SrCa3Ge4 (Cm) (-1% uniaxial strain along [100]) was studied in DFT-PBEsol, where its volume equals 24.9 Å³ per atom. ReMo3S4Se2Te2 (P3m1) was studied in r2SCAN+D3(BJ), where its volume equals 20.4 Å³ per atom. the lanthanum scandium nitride LaSc3N4 (P-43m) was studied in r2SCAN-L, where its volume equals 16.1 Å³ per atom. Within r2SCAN+SOC, Ge3Sc4SiTi4 (I4mm) is found to have a volume of 18.4 Å³ per atom.